Simulation summary

HCN* dissociation into CH* and N* on Si-terminated NbSi<sub>2</sub>(10-12) with 3.9 preadsorbed Cl atoms per nm², 1.53 nm² cell; harmonic transition-state theory on r²SCAN+rVV10//rev-vdW-DF2 (remark: the same calculation in rev-vdW-DF2 missed its lab check on clean surfaces' barriers; the barrier may be far too high, as the path may not begin at the reactant's lowest pose); log10 of the rate constant of the forward reaction in s⁻¹ at 200 °C 0.7; log10 of the rate constant of the forward reaction in s⁻¹ at 300 °C 3.0; log10 of the rate constant of the forward reaction in s⁻¹ at 400 °C 4.5; log10(k<sub>rev</sub>/s⁻¹) at 300 °C, per site at unit coverages -8.8
Ag diffusion along the coincidence interface of Cu(111) with N-terminated TiN(111), matched at 4:3 surface cells, rotated by 30°, TiN strained by -2.4% and -2.4%; PBEsol (remark: the same calculation in r2SCAN missed its lab check; an idealized interface); activation enthalpy of diffusion in the [-101] direction, including any defect formation enthalpy 1.29 eV; activation enthalpy of diffusion in the [1-21] direction, including any defect formation enthalpy 1.29 eV; activation energy in the easiest direction minus the bulk value -0.63 eV; difference between grain-boundary and bulk activation energies plus segregation energy (lowest-barrier direction) -0.68 eV
bare (10-10)-oriented GaN surface, ordered monolayer of the phosphonic acid C11H25O4P (R-PO(OH)2 → RPO3H* + H*, R = 11-hydroxyundecyl, H* on a surface anion), 4.06 molecules per nm², 2 per cell; rev-vdW-DF2 (remark: not checked against measurements; protons moved, so the layer isn't quite the equation's product); energy of reaction per attached molecule starting from the unfunctionalised substrate and the gas (negative if downhill) -5.19 eV; area-normalised energy of reaction between the uncoated substrate and the vapour (negative when exothermic) -21.0 eV/nm²
a 6-atom Pd cluster on bare GaAs(110), unreacted with the surface; rev-vdW-DF2 (remark: the same calculation in r2SCAN+rVV10 missed its lab check; an atom lies within the surface; a larger cell may hold a lower, longer shape; rests on an intact structure that is metastable against reacting with the surface; the flat form isn't level); E(heaped or upright) − E(flat-lying) -0.54 eV